[r2SCAN+rVV10] NaMgCl3 (R3c): formation enthalpy = -2.17 eV per atom
[the Wannier-Mott model (on r2SCAN's masses and permittivity)] tetragonal Li2HgSiSe4 (I-42m): Wannier-Mott exciton radius = 22.0 Å, excitonic binding energy E_B from the Mott–Wannier model = 0.054 eV
[r2SCAN+rVV10] tetragonal CdGa2Te4 (I-42m): total (electronic + ionic) dielectric constant = 11.9
[phonons alone in PBEsol, at 300 K] hexagonal PdPtCu2 (P-6m2): electronic mean free path ℓ at T = 300 K = 26.3 nm
[r²SCAN] monoclinic Li4ZnTeO6 (C2): formation enthalpy = -1.87 eV per atom
[r2SCAN+U] spinel Ni2GeO4: electron band mass = 0.35 m_0
[vdW-DF3-opt2] rhombohedral Zn2P2Se6 (R-3): magnetic moment = 0.00 Bohr magnetons per atom
[r2SCAN+rVV10, from the optical spectrum] rhombohedral YMgS2 (R-3m): intraband plasma energy ħω_p = 4.31 eV